HISS gives PbSn<sub>2</sub>Si<sub>5</sub> [P-42m] a volume per atom of 25.2 A^3/atom. DFT-HSE06 predicts that CdHfO3 [R3c] has a volume per atom of 12.8 A^3/atom.